Compound; Theory; Remark; Nearest Ga neighbor distance at the minimum-energy binding site [Å]; Vertical distance above the outermost atom of the clean surface, at the minimum-energy site [Å]; net Bader charge at the lowest-energy adsorption site [e]; Absolute value of the Hirshfeld-projected spin moment on the adatom, most stable site [μB]
single Ti adatom on uncoated GaAs(110); r²SCAN+rVV10; "the adatom is metastable, as it's lower once it enters or rearranges the surface; it lies within the top layers, so is no ordinary adatom; functionals disagree on its spin"; 2.56; -0.25; 1.25; 1.42